Simulation summary

GGA-PBEsol gives rutile-type MgH2 a compression modulus of 52 GPa. In experiments on it, the bulk modulus is 45 GPa (TiO2 type).

rVV10 gives MoVS2Se2 in P3m1 (at 4 GPa) a lowest zone-centre optic mode frequency (negative when imaginary) of 36.37 cm-1.